Simulation summary

1. ordered Sr0.75Ca0.25S (P4/mmm): r2SCAN+D3(BJ)-ATM E_f -2.54 eV/atom